Formula  Symmetry  Functional  ρλ along the worst axis [×10⁻¹⁶ Ω m²]
Ba8RhPtAu2  P2/m  DFT-r2SCAN  59.4
Ba12Rh5Ag  C2/m  r2SCAN+rVV10  39.7
CeAuSb2  P4/nmm  r2SCAN+rVV10  79.1
La4CNF2  P2/m  DFT-r2SCAN  29.5
Pd2Ge  Pnma  DFT-r2SCAN  29.8
La12Co5Ir  C2/m  r2SCAN+rVV10  31.2
Sc4Mg3Ru  P4/mmm  DFT-r2SCAN  31.3
MgRuSi2  Cmcm  DFT-r2SCAN  62.1